Computed values

1. α-cristobalite SiO2(101) surface with 4.9 single silanol groups per nm², band of the Si-Cl stretch of Cl bonded to Si (one mode per cell) at the reacting site after the step O-H* + SiMe3Cl → O-SiMe2Cl* + CH4, 1.6 nm² supercell: r²SCAN+rVV10 (remark: the product may have lower forms) average length of the stretching bonds 2.107 Å, Cartesian interatomic force constant along the bond 10.1 eV/Å²